Calculated properties

With HSE06 ΔSCF on r2SCAN+rVV10 geometries, we obtain for a C atom (in C8H17N2Ni; bonded to 3 H and C; 1.1 Å above the adsorbate-free surface's top heavy atom) of the adsorbed product of the step O-H* + Ni(iPr-amd)2 → O-Ni(iPr-amd)* + HiPr-amd (iPr-amd = N,N'-diisopropylacetamidinato) on α-cristobalite SiO2(101) surface with 4.9 single silanol groups per nm² (adsorbate coverage of 0.61 per nm²) (remark: not checked against measurements; the product may have lower forms) a C 1s BE shift from C with 4 bonded H neighbors in CH4 vapor of -0.96 eV.
With r2SCAN ΔSCF on r2SCAN+rVV10 geometries, we obtain for a C atom (in C4H12N2Sb; bonded to 3 H and N; 1.1 Å above the adsorbate-free surface's top heavy atom; one of 3 alike) of the adsorbed product of the step O-H* + Sb(NMe2)3 → O-Sb(NMe2)2* + HNMe2 on OH-terminated m-HfO2(-111) (terminal OH: 2.3 nm⁻², bridging OH: 2.3 nm⁻²) (adsorbate coverage of 0.76 per nm²) (remark: not checked against measurements; the product may have lower forms; less sure, as electrons probably drifted into a level that the hole pulls down) a core-level C 1s binding-energy shift (relative to C bonded to 3 H and N in gaseous Sb(NMe2)3) of -0.09 eV and a final-state (screening) part of the C 1s shift (relative to C bonded to 3 H and N in gaseous Sb(NMe2)3) of -1.17 eV.
With r2SCAN ΔSCF on r2SCAN+rVV10 geometries, we obtain for a C atom (bonded to 3 H and O) of intact adsorbed Hf(MeCp)2Me(OMe) on amorphous Al2O3 with 7.2 OH groups/nm² (adsorbate coverage of 0.45 per nm²) (remark: not checked against measurements; one small patch, and a learned potential made the glass; the surface is metastable, as it has a lower form; a bond of the surface opens) a core-level C 1s binding-energy shift (relative to C bonded to 3 H and O in gaseous Hf(MeCp)2Me(OMe)) of -0.30 eV, an initial-state part of the C 1s shift (relative to C bonded to 3 H and O in gaseous Hf(MeCp)2Me(OMe)) of 0.40 eV and a final-state (screening) part of the C 1s shift (relative to C bonded to 3 H and O in gaseous Hf(MeCp)2Me(OMe)) of -0.70 eV.